{"compound": "O vacancy with added N near the amorphous HfO2/amorphous SiO2 interface", "system": "d_int = 0.3 Å (in a-HfO2, from interface #1)", "method": "HISS", "remark": "one site in one model; the same calculation in HSE06 missed its lab check", "+2/+1 trap level above the valence band edge of amorphous HfO2 [eV]": 1.45, "+1/-1 trap level above the valence band edge of amorphous HfO2 [eV]": 2.14}